Task: estimate the rSCAN result for BiScO3 [P3m1] (remark: doubtful).
Answer: orientationally averaged effective hole mass (harmonic average) 0.520 m₀

Task: estimate the optB88-vdW result for Sc2GaAlO6 (scandium gallium aluminum oxide) [Cm] (remark: doubtful).
Answer: orientationally averaged effective hole mass (harmonic average) 1.981 m₀

Task: estimate the r2SCAN+rVV10 result for TiPtS4 (titanium platinum sulfide) [C2/m] (at the lattice parameters of ZrPtS4).
Answer: orientationally averaged effective hole mass (harmonic average) 0.920 m₀

Q: What does PBE give for 4H-SiC [P63mc] (biaxial ε∥ = -1%, (10-10) plane)?
A: The orientationally averaged effective hole mass (harmonic average) is 0.637 m₀.
In experiments on unstrained SiC (4H, P63mc), the hole mass is 1 m_e (300 K).

Task: estimate the PBEsol result for ordered Cd0.25Zn0.75S [P3m1] (-1.2% [1-100] uniaxial strain).
Answer: orientationally averaged effective hole mass (harmonic average) 0.472 m₀, strain-induced change in total energy 0.721 meV/atom and tension-positive uniaxial stress -0.935 GPa

Q: What does PBEsol give for Hf4Sr2PbBaO12 [I4/mmm] (+1% equibiaxial strain in (001), other strain components zero) (remark: doubtful)?
A: The orientationally averaged effective hole mass (harmonic average) is 1.291 m₀.

Task: estimate the PBE result for HfZr2TiO8 [I-4] (+3% uniaxial strain along [001]).
Answer: orientationally averaged effective hole mass (harmonic average) 1.598 m₀

Task: estimate the AM05 result for cubic TiBaO3 (remark: doubtful).
Answer: orientationally averaged effective hole mass (harmonic average) 1.099 m₀

Q: What does r2SCAN give for ScAlNb2O8 (scandium aluminum niobium oxide) [C222] (+3.6% equibiaxial strain in (010), other strain components zero) (remark: doubtful)?
A: The orientationally averaged effective hole mass (harmonic average) is 2.011 m₀.

Task: estimate the PBEsol result for a freestanding sheet of Sn3HfSe6S2 (biaxial in-plane strain ε = -0.75%) (remark: doubtful: the gap is so narrow that the bands may be inverted).
Answer: orientationally averaged effective hole mass (harmonic average) 0.420 m₀

Q: What does PBEsol give for ordered Mg0.5Zn0.5O [Pmc21] (-0.8% [100] uniaxial strain) (remark: doubtful)?
A: The orientationally averaged effective hole mass (harmonic average) is 1.010 m₀.

Q: What does optB88-vdW give for HfPtS2Se2 [P2/m]?
A: The orientationally averaged effective hole mass (harmonic average) is 0.564 m₀.